First-principles data

Calculations on ordered SrHf$_{0.5}$Zr$_{0.5}$O$_3$ (I4/m, No. 87) with PBEsol (remark: doubtful: the cell and its end members may not have kept one structure) yield an energy of mixing from SrHfO3 and SrZrO3 in the I4/mcm structure of -0.030 meV/atom.